Simulation summary

At the LAK on r2SCAN geometries level, an O atom (bonded to 2 In, 1 Ga and 1 Zn; 3.01 Å from the defect) at interstitial H (charge +1; as a hydroxyl; nearest metals Ga at 2.6 Å, In at 2.6 Å, Zn at 2.6 Å, Zn at 2.9 Å and Ga at 3.2 Å) in amorphous InGaZnO4 (remark: such values missed their lab check; a learned potential made the glass; includes a lasting rearrangement of the glass; the sign means little, as η is near 1) shows a quadrupole coupling C_Q of ¹⁷O of -3.71 MHz.